1. amorphous InGaZnO4 generated with a cooling rate of 3 K/ps, In atom (neighbours O at 2.07, 2.08, 2.15, 2.19 and 2.30 Å; nearest metal Ga at 3.04 Å; 4.04 Å from the defect) at an O vacancy (charge +1; the missing O was bonded to 1 In, 1 Ga and 1 Zn; nearest metals Ga at 1.9 Å, In at 2.1 Å, Zn at 2.2 Å, Ga at 3.6 Å and Ga at 3.7 Å): LAK on r²SCAN geometries (remark: a learned potential made the glass; this form is never the stable one in HSE06) integrated s spin density within the atom's PAW sphere 0.001 electrons, p-orbital spin population in the atom's PAW sphere -0.001 electrons, on-site d spin population (PAW sphere) 0.000 electrons